DFT results

G₀W₀@r²SCAN (with r²SCAN's spin-orbit coupling added) gives tetragonal GaLiS₂ (I4̄2d) a calculated least direct gap by G0W0 with spin-orbit coupling of 4.87 eV and a calculated excess of the least direct gap over the band gap by G0W0 with spin-orbit coupling of 0.00 eV. G₀W₀@r²SCAN (with r²SCAN's spin-orbit coupling added) predicts that rhombohedral SnMg₃Te₂I₄ (R3̄m) has a calculated least direct gap by G0W0 with spin-orbit coupling of 2.33 eV and a calculated excess of the least direct gap over the band gap by G0W0 with spin-orbit coupling of 0.86 eV. G₀W₀@r²SCAN gives orthorhombic AlSi₄C₄N (Pmn2₁) a calculated least direct gap by G0W0 with spin-orbit coupling of 2.73 eV and a calculated excess of the least direct gap over the band gap by G0W0 with spin-orbit coupling of 0.05 eV. G₀W₀@r²SCAN (with r²SCAN's spin-orbit coupling added) predicts that tetragonal GaIn₃N₄ (I4̄2m) has a calculated least direct gap by G0W0 with spin-orbit coupling of 0.70 eV and a calculated excess of the least direct gap over the band gap by G0W0 with spin-orbit coupling of 0.00 eV. G₀W₀@r²SCAN predicts that hexagonal NaBC (P6₃/mmc) has a calculated least direct gap by G0W0 with spin-orbit coupling of 1.66 eV and a calculated excess of the least direct gap over the band gap by G0W0 with spin-orbit coupling of 0.00 eV. G₀W₀@r²SCAN (with r²SCAN's spin-orbit coupling added) predicts that monoclinic AlInCd₄Mg₁₂Tl₂Se₁₈ (Pm) has a calculated least direct gap by G0W0 with spin-orbit coupling of 2.58 eV and a calculated excess of the least direct gap over the band gap by G0W0 with spin-orbit coupling of 0.12 eV. G₀W₀@r²SCAN (with r²SCAN's spin-orbit coupling added) predicts that rhombohedral GaTe (R3̄m) has a calculated least direct gap by G0W0 with spin-orbit coupling of 1.47 eV and a calculated excess of the least direct gap over the band gap by G0W0 with spin-orbit coupling of 0.46 eV. G₀W₀@r²SCAN (with r²SCAN's spin-orbit coupling added) predicts that tetragonal HgBa₂Te₂ (P4/nmm) has a calculated least direct gap by G0W0 with spin-orbit coupling of 2.27 eV and a calculated excess of the least direct gap over the band gap by G0W0 with spin-orbit coupling of 0.50 eV.